DFT results

1. Sc3Te4 (C2/m, No. 12): DFT (LDA) (remark: doubtful: it includes the strain energy of another functional's geometry) formation energy per atom -1.29 eV/atom
2. VPt4 (C2/m, No. 12), W(V), 1 of 6 replaced: DFT (PBEsol) substitution energy 0.48 eV
3. PtPb2 (I4/mcm, No. 140), Ag(Pb), 1 of 16 replaced: WC electronic density of states near the Fermi level (within about 0.4 eV) 0.490 states/eV per atom
4. LaY2In3Te6 (C2/m, No. 12), Cl(Te) (site 2 of 2), 1 of 18 replaced: DFT (PBEsol) theoretical energy of the lowest unoccupied state relative to the highest occupied state 0.000 eV